{"formula": "tetragonal ordered InAs0.5P0.5", "sg": "P-4m2", "xc": "r²SCAN + spin-orbit coupling", "remark": "The undoped crystal's own electrons and holes change the coefficient by 10 μV/K or more up to 10¹⁸ per cm³ at 600 K and up to 10¹⁹ at 900 K, and the second set's often at heavier doping and lower temperature too. Those values hang on the gap, and on giving electrons and holes the same relaxation time. r2SCAN usually makes a gap too narrow. HSE06 gives these bands a gap of 0.81 eV", "Seebeck coefficient at zero doping and 300 K with 1/τ(E) ∝ DOS(E) [μV K⁻¹]": -849, "Seebeck coefficient at zero doping and 600 K with 1/τ(E) ∝ DOS(E) [μV K⁻¹]": -402, "Seebeck coefficient at zero doping and 900 K with 1/τ(E) ∝ DOS(E) [μV K⁻¹]": -253}
{"formula": "hexagonal ordered InSe0.75S0.25", "sg": "P6_3mc", "xc": "HSE06 + spin-orbit coupling", "Seebeck coefficient at zero doping and 900 K with 1/τ(E) ∝ DOS(E) [μV K⁻¹]": -681}
{"formula": "rhombohedral HgIn4P4S", "sg": "R3m", "xc": "HSE06 + spin-orbit coupling", "Seebeck coefficient at zero doping and 600 K with 1/τ(E) ∝ DOS(E) [μV K⁻¹]": -966, "Seebeck coefficient at zero doping and 900 K with 1/τ(E) ∝ DOS(E) [μV K⁻¹]": -639}
{"formula": "half-Heusler DyNiSb", "xc": "r²SCAN + spin-orbit coupling", "remark": "The undoped crystal's own electrons and holes change the coefficient by 10 μV/K or more up to 10¹⁹ per cm³ at 600 K and up to 10²⁰ at 900 K, and the second set's often at heavier doping and lower temperature too. Those values hang on the gap, and on giving electrons and holes the same relaxation time. In the DFT code and without spin-orbit coupling, HSE06 gives these bands a gap of 0.45 eV", "Seebeck coefficient at zero doping and 300 K with 1/τ(E) ∝ DOS(E) [μV K⁻¹]": 575, "Seebeck coefficient at zero doping and 600 K with 1/τ(E) ∝ DOS(E) [μV K⁻¹]": 280, "Seebeck coefficient at zero doping and 900 K with 1/τ(E) ∝ DOS(E) [μV K⁻¹]": 172}
{"formula": "cubic cadmium selenide", "sg": "F-43m", "xc": "HSE06 + spin-orbit coupling", "Seebeck coefficient at zero doping and 900 K with 1/τ(E) ∝ DOS(E) [μV K⁻¹]": -767}
{"formula": "Ca2PtO4", "sg": "Cmmm", "xc": "r²SCAN + spin-orbit coupling", "Seebeck coefficient at zero doping and 900 K with 1/τ(E) ∝ DOS(E) [μV K⁻¹]": 274}
{"formula": "monoclinic Ag2SiSe3", "sg": "P2_1/c", "xc": "HSE06 + spin-orbit coupling", "Seebeck coefficient at zero doping and 900 K with 1/τ(E) ∝ DOS(E) [μV K⁻¹]": -904}
{"formula": "Ag2CuPO4", "sg": "P1", "xc": "HSE06 + spin-orbit coupling", "Seebeck coefficient at zero doping and 900 K with 1/τ(E) ∝ DOS(E) [μV K⁻¹]": -918}
{"formula": "HfGeTe4", "sg": "Cmc21", "xc": "r²SCAN + spin-orbit coupling", "remark": "The undoped crystal's own electrons and holes change the coefficient by 10 μV/K or more up to 10¹⁸ per cm³ at 600 K and up to 10¹⁹ at 900 K, and the second set's often at heavier doping and lower temperature too. Those values hang on the gap, and on giving electrons and holes the same relaxation time. r2SCAN usually makes a gap too narrow. HSE06 gives these bands a gap of 0.64 eV", "Seebeck coefficient at zero doping and 300 K with 1/τ(E) ∝ DOS(E) [μV K⁻¹]": 361, "Seebeck coefficient at zero doping and 600 K with 1/τ(E) ∝ DOS(E) [μV K⁻¹]": 205, "Seebeck coefficient at zero doping and 900 K with 1/τ(E) ∝ DOS(E) [μV K⁻¹]": 140}
{"formula": "Ruddlesden–Popper Cs2SnI2Cl2", "sg": "I4/mmm", "xc": "r²SCAN + spin-orbit coupling", "Seebeck coefficient at zero doping and 900 K with 1/τ(E) ∝ DOS(E) [μV K⁻¹]": 173}
{"formula": "Ga2SiSe", "sg": "I-42d", "xc": "HSE06 + spin-orbit coupling", "Seebeck coefficient at zero doping and 900 K with 1/τ(E) ∝ DOS(E) [μV K⁻¹]": -552}
{"formula": "Ag2GeO3", "sg": "P212121", "xc": "HSE06 + spin-orbit coupling", "Seebeck coefficient at zero doping and 900 K with 1/τ(E) ∝ DOS(E) [μV K⁻¹]": -732}
{"formula": "hexagonal LiBaP", "sg": "P6_3/mmc", "xc": "HSE06 + spin-orbit coupling", "Seebeck coefficient at zero doping and 900 K with 1/τ(E) ∝ DOS(E) [μV K⁻¹]": 105}
{"formula": "triclinic ZnIn3AsTe4", "sg": "P1", "xc": "HSE06 + spin-orbit coupling", "Seebeck coefficient at zero doping and 600 K with 1/τ(E) ∝ DOS(E) [μV K⁻¹]": -999, "Seebeck coefficient at zero doping and 900 K with 1/τ(E) ∝ DOS(E) [μV K⁻¹]": -665}
{"formula": "orthorhombic silicon monosulfide (SiS)", "sg": "Cmc2_1", "xc": "r²SCAN + spin-orbit coupling", "remark": "The undoped crystal's own electrons and holes change the coefficient by 10 μV/K or more up to 10¹⁹ per cm³ at 600 K and up to 10¹⁹ at 900 K, and the second set's often at heavier doping and lower temperature too. Those values, of which some even have their sign reversed, hang on the gap, and on giving electrons and holes the same relaxation time. r2SCAN usually makes a gap too narrow. HSE06 gives these bands a gap of 0.83 eV", "Seebeck coefficient at zero doping and 300 K with 1/τ(E) ∝ DOS(E) [μV K⁻¹]": -297, "Seebeck coefficient at zero doping and 600 K with 1/τ(E) ∝ DOS(E) [μV K⁻¹]": -157, "Seebeck coefficient at zero doping and 900 K with 1/τ(E) ∝ DOS(E) [μV K⁻¹]": -125}
{"formula": "YNbPd2Sn2", "sg": "Pmn21", "xc": "HSE06 + spin-orbit coupling", "Seebeck coefficient at zero doping and 300 K with 1/τ(E) ∝ DOS(E) [μV K⁻¹]": -247, "Seebeck coefficient at zero doping and 600 K with 1/τ(E) ∝ DOS(E) [μV K⁻¹]": -208, "Seebeck coefficient at zero doping and 900 K with 1/τ(E) ∝ DOS(E) [μV K⁻¹]": -185}